Calculated properties

| Compound | Space group | System | Theory | Remark | Result |
|---|---|---|---|---|---|
| ScN | Fm-3m, cubic | shear plane (110), shear direction [1-10], remaining stresses zero | PBEsol | past the first instability in r2SCAN | true shear stress (at 28% shear strain) 23.8 GPa; true shear stress (at 31.5% shear strain) 23.2 GPa |
| P_i in amorphous Ti38B25N37 | - | largest interstitial voids as initial sites, relaxed, arithmetic mean over sites | RPBE on r2SCAN geometries | the same calculation in r2SCAN missed its lab check; a learned potential made the glass; some hops don't start from their lowest state; single hops understate the barrier to diffusion | barrier of the easiest single hop 1.32 eV; solution energy at the easiest hop's saddle (against bulk P) 2.03 eV |
| a free-standing (101) film of 4 cation layers cut from anatase (I41/amd) TiO2 | - | 2×1 cell, with 1 × (O replaced by 2 Cl) on each face per 39 Å² cell | r2SCAN+rVV10 | not checked against measurements | surface stress along the cell's 7.55 Å edge (positive if tensile) 1.01 N/m; surface stress perpendicular to the cell's 7.55 Å edge (positive if tensile) 0.44 N/m; magnitude of the shear surface stress along the cell's 7.55 Å edge 0.16 N/m |
| amorphous HfO2 with 6.7 F atoms/nm² | - | Zn atom (bonded to 2 C, and to Hf of the surface) of intact adsorbed ZnEt2, adsorbed at an areal density of 0.84/nm² | PBEsol ΔSCF on r2SCAN+rVV10 geometries | its lab check passed, but had no case like this; one small patch, and a learned potential made the glass; the surface is metastable, as it has a lower form; its calibration, in a metal, may not carry over; a bond of the surface opens | core-level Zn 2p3/2 binding energy (from the vacuum level of the adsorbate-free surface, calibrated to one measured line) 1027.57 eV |
| gaseous NbCl5(OMe2)⁻ | - | doublet, anion of: pentachloro(dimethyl ether)niobium | ωB97X-D3(BJ) | - | shortest Nb-Cl distance (center to ligand) 2.334 Å; longest Nb-Cl distance (center to ligand) 2.419 Å; Nb-O distance 2.303 Å; smallest Cl-Nb-Cl angle 88 degrees; largest Cl-Nb-Cl angle 175 degrees; smallest Cl-Nb-O angle 81 degrees |
| amorphous oxide of In and Zn in the atomic ratio 1:2 | - | Zn atom (bonded to 4 O; 3.53 Å from the defect) at two interstitial H from a split H2 (charge 0; as one H on metal and a hydroxyl; the metals nearest to either H are Zn at 1.6 Å, Zn at 2.4 Å, Zn at 2.4 Å, Zn at 2.5 Å and In at 2.6 Å) | r2SCAN | not checked against measurements; a learned potential made the glass; with the core hole its sign may differ | initial-state Zn 1s binding-energy shift (relative to its element's mean in the defect-free film) -0.09 eV; initial-state Zn 1s binding-energy shift (relative to the same atom without the defect) -0.01 eV |
| HfZrO4 | Pc, monoclinic | complex formed by a carbon dopant on an oxygen site and a tantalum dopant on a hafnium site, atomically ordered alloy, global-minimum geometry for each charge state q | r2SCAN | not checked against measurements | relaxation volume (charge +3, Fermi level at the valence band top) 4.5 Å³; relaxation volume (charge +3, Fermi level at the conduction band bottom) 10.8 Å³; slope of the formation energy with tensile biaxial strain in the (001) plane (charge +3, Fermi level at the valence band top) -99 meV/%; slope of the formation energy with tensile strain under uniaxial stress along [100] (charge +3, Fermi level at the valence band top) -47 meV/% |
| Au adatom at a close-packed Pt(100) step | - | - | transition-state theory on RPBE with r2SCAN+rVV10's prefactor | the same calculation in r2SCAN+rVV10 missed its lab check on barriers | rate per path of hopping on the terrace (25 °C) 9500 s⁻¹; rate per path of hopping on the terrace (100 °C) 440000 s⁻¹; rate per path of hopping on the terrace (250 °C) 3.6e+07 s⁻¹; rate per path of hopping on the terrace (400 °C) 4.1e+08 s⁻¹ |
| c-BN | - | chromium hopping between interstitial positions, path: the lowest for long-range travel, charge 0 | r2SCAN | a rival form or path lies close; a doubtful electronic state; not checked against measurements | migration barrier at a hydrostatic volume change of -1.5% 4.333 eV; migration barrier at a hydrostatic volume change of +1.5% 4.138 eV; migration barrier at -2% biaxial strain in the (001) plane in the most favourable orientation 4.209 eV; migration barrier at +2% biaxial strain in the (001) plane in the most favourable orientation 3.658 eV; migration barrier at -1% strain under uniaxial stress along [110] in the most favourable orientation 4.118 eV; migration barrier at +1% strain under uniaxial stress along [110] in the most favourable orientation 4.111 eV |
| Nb2N | P-31m, trigonal | oxygen hopping between interstitial positions, easiest diffusion direction, lying in (001) | r2SCAN + harmonic transition-state theory | not checked against measurements | log10 of the diffusivity in m²/s (100 °C) -29.3; log10 of the diffusivity in m²/s (400 °C) -19.0; log10 of the diffusivity in m²/s (800 °C) -14.1; activation energy of diffusion (Arrhenius slope at 400 °C) 1.73 eV; log10 of the diffusion prefactor D0 in m²/s (400 °C) -6.0 |
| beta-Si3N4 | - | complex formed by a magnesium dopant on a silicon site and hydrogen at an interstitial site, total magnetic moment 1 μB for q = 0 and 0 μB for q = -1, metastable configuration at q = 0 | r2SCAN | depends on the cell's size; such barriers missed their lab check, and real ones can be far lower | classical capture barrier from the configuration-coordinate curves (hole capture at charge -1) 0.00 eV; Marcus capture barrier (hole capture at charge -1) 0.00 eV |
| gaseous Nb(NMe2)4 | - | name: tetrakis(dimethylamido)niobium | binary-encounter-Bethe (BEB) theory on G0W0 levels//ωB97X-D3(BJ) | not checked against measurements | total electron-impact ionization cross section at 8 eV 0.503 Å²; total electron-impact ionization cross section at 10 eV 2.16 Å²; total electron-impact ionization cross section at 12 eV 4.17 Å²; total electron-impact ionization cross section at 15 eV 8.38 Å²; total electron-impact ionization cross section at 20 eV 17.7 Å²; total electron-impact ionization cross section at 30 eV 30.5 Å² |